Within transition-state theory on rev-vdW-DF2//r2SCAN+rVV10 (no better than guessing on published processes), the initial uptake of HfCl4 after the inhibitor pivalic acid (100 Pa; a layer with a one-molecule gap in each cell wherever it stays) on bare Cu(111) versus amorphous Si3N4 with 4.3 NH2 and 4.3 NH per nm² (gas-phase precursor at a pressure of 10 Pa) (remark: this method missed its lab check on sticking probabilities; first steps on ideal surfaces, not a film's selectivity; one patch of a glass that a learned potential made; the limits are for a further step that takes 1 s or no time; the slab has a lower form; this approach missed its lab check on selectivity; uptake on Cu(111) is rough; uptake on Si3N4 is rough) is found to have a lower bound on log10(r_uptake on Cu(111) / r_uptake on Si3N4) at 350 °C of 8.7 and an upper bound of log_10(r_Cu(111)/r_Si3N4), r = uptake rate, at 350 °C of 11.8.